First-principles data

According to vdW-DF2, SnGa₄Pd₃Ba₂ (C222) has an electronic density of states near the Fermi level (within about 0.4 eV) of 0.551 states/eV per atom.
At the DFT (PBEsol) level, NiCu₃Ca₂As₄ (P4̄m2) shows an electronic density of states near the Fermi level (within about 0.4 eV) of 0.401 states/eV per atom.